Calculated properties

Cl substituting for Si at the coincidence interface of C54 TiSi2(001) with Ti-terminated TiN(111) (substituting on the most open Si site, one solute atom per 1.38 nm², matched at 7:19 surface cells, rotated by 4.2°, TiN strained by -3.1% and -3.6%, with a the shortest axis and c the longest) was studied in r2SCAN meta-GGA (remark: not checked against measurements; an idealized interface, with no sites tried inside the TiN; may not be fully relaxed; the host has moments that may be an artifact; the interface was relaxed in a higher electronic state), where its segregation energy from substitutional solution in the TiSi2 bulk (negative when the solute is bound) equals -0.87 eV. Within PBEsol on rescaled r2SCAN geometries, a free-standing (100) slab, 1.9 nm thick, of RuSi (Pm-3m) (13 atomic layers thick, Si-terminated top and bottom, current in the [011] direction at 300 K) (remark: not checked against measurements) is found to have a ballistic Landauer conductance per unit width at μ − EF = -0.2 eV of 14.3 G₀/nm, a ballistic Landauer conductance per unit width at μ − EF = -0.1 eV of 15.3 G₀/nm, a ballistic Landauer conductance per unit width at μ − EF = +0.1 eV of 14.3 G₀/nm and a ballistic Landauer conductance per unit width at μ − EF = +0.2 eV of 12.2 G₀/nm. The Ta_Sn defect in rutile SnO2 (P4_2/mnm) (defects of charge +1 at 1×10²⁰ cm⁻³, 300 K, single-mode relaxation time approximation, no scattering by free electrons or holes) was studied in PBEsol (partly with r2SCAN force constants) + T-matrix and Boltzmann transport (remark: the same calculation in r2SCAN missed its lab check on dopants that give free carriers; the defect's scattering is probably a little low), where its phonon frequency at 50% thermal conductivity accumulation equals 2.8 THz and its cutoff phonon mean free path for 50% accumulation of κ_lat equals 55 nm. Within HSE06 on r2SCAN+rVV10 geometries, polar orthorhombic (Pca21) HfO2 with Ca on 3.12% of the cation sites and compensating vacancies on 1.56% of the O sites (clamped to the polar phase's (001) plane at -1% biaxial strain, in its own lowest orientation, one quasi-random Hf31CaO63 cell) (remark: not checked against measurements) is found to have a ΔE relative to the polar Pca2_1 film of 0.0 meV per formula unit. tetragonal (P42/nmc) ZrO2 co-doped with 12.5 at.% Y and 12.5 at.% Nb (cation basis) (fully relaxed Zr24Y4Nb4O64 supercell, one special quasi-random structure) was studied in HSE06 hybrid DFT (remark: not checked against measurements), where its pseudocubic lattice parameter, shortest axis equals 5.103 Å, its bpc (apc ≤ bpc ≤ cpc) equals 5.119 Å and its longest pseudocubic axis equals 5.200 Å. an O vacancy near the interface of HfO2/SiO2 on Si(001) (0.1 Å into the amorphous HfO2 from interface 2, the first interface of SiO2 with HfO2, at a site bonded to 2 Hf + 1 Si, Fermi level at the VBM of Si, against O2 molecules) was studied in HSE06 hybrid DFT (remark: one site in one model; the defect moves or rebonds away from this site; not checked against measurements), where its formation energy of the defect with charge q = +1 equals 5.69 eV. Within r2SCAN+rVV10, Mg-doped monoclinic ZrO2 (P21/c) with Mg on 3.12% of cation sites and charge-compensating vacancies on 1.56% of O sites (film constrained in plane to the (001) net of the polar phase, biaxially strained by -2%, own lowest-energy orientation, alloy modeled by one Zr31MgO63 SQS) is found to have a ρ of 5.886 g/cm3 and an ω_eff of the polar phonons of 368 1/cm. An ordered monolayer of the phosphonic acid C18H39O3P (R-PO(OH)2 → RPO3H* + H*, R = octadecyl, H* on a surface anion) on bare anatase TiO2(101) was studied in BEEF-vdW on rev-vdW-DF2 geometries (remark: this kind of calculation missed its lab check; at one density or more, protons moved, so the layer isn't quite the equation's product), where its most stable coverage by energy per molecule (among 2.58, 3.45 and 5.17) equals 2.58 molecules/nm².